With hybrid DFT (HSE06), we obtain for ordered ZrSi0.25Ge0.75Te0.5Se0.5 (Fmm2) an excess enthalpy over a mechanical mixture of P4mm Zr2Si2TeSe and P4mm Zr2Ge2TeSe of 2.896 meV per atom.